Q: What does r²SCAN give for ZrWCoSi₂ (I4̄m2, No. 119) (+3% biaxial (110) strain at constant perpendicular cell length)?
A: The magnetization M is 0.48 Bohr magnetons per atom.

Q: What does r²SCAN give for Ba3Fe2PbO9 (P-3m1) (remark: not the ground state)?
A: The magnetization M is 0.53 Bohr magnetons per atom.